We ran r2SCAN on Ca2NbN3 (space group #15) and found that its nearest neighbours (Nb–N) is 1.93 Å and its nearest neighbours (Ca–N) is 2.36 Å.
When MnTiF6 (space group Fm-3m) is calculated with r2SCAN+U, the nearest neighbours (Ti–F) is 1.87 Å and the nearest neighbours (Mn–F) is 2.10 Å.
When FeVSbO6 (space group #102) is calculated with r2SCAN+U, the nearest neighbours (V–O) is 1.91 Å, the nearest neighbours (Sb–O) is 1.97 Å and the nearest neighbours (Fe–O) is 1.99 Å.
When SrHfGeO5 (space group #15) is calculated with r2SCAN, the nearest neighbours (Ge–O) is 1.76 Å, the nearest neighbours (Hf–O) is 2.00 Å and the nearest neighbours (Sr–O) is 2.39 Å.